GGA-PBE gives neutral In on the Al site in InAlAsSb in Pmm2, no. 25 (supercell size: 32 atoms, reference: pure elements) a formation enthalpy of 0.26 eV.

r²SCAN predicts that the (010) face of ordered W<sub>0.2</sub>Mo<sub>0.8</sub>C in Amm2, no. 38 (7.2 Å slab) (remark: doubtful: it includes the strain energy of another functional's geometry) has an E<sub>surf</sub> of 3.62 J/m².

EAM (force field) predicts that the (11-20) face of CuPt-type PtAg (9.7 Å slab) has an E<sub>surf</sub> of 1.83 J/m².

SevenNet-l3i5 (machine-learned potential) predicts that Fe<sub>2</sub>CoCu in Pmmm, no. 47 has a bulk modulus K of 237 GPa.